Computed values

| Compound | Symmetry | Theory | Result |
|---|---|---|---|
| PaIr3B2 | P6/mmm | GGA-PBEsol | cell volume per atom 13.3 Å³ per atom |
| Ca₂Pd₆H | #160 | r²SCAN | net magnetic moment μ 0.00 μB per atom |